DFT results

Ti3Ru3Ir2RhAl3 (Imm2) by r2SCAN -> mean distance from Ir to its 8 nearest neighbours 2.623 Å
Ta10CoIr (C2/m) by r2SCAN -> mean distance from Ir to its 8 nearest neighbours 2.794 Å, mean distance from Co to its 8 nearest neighbours 2.765 Å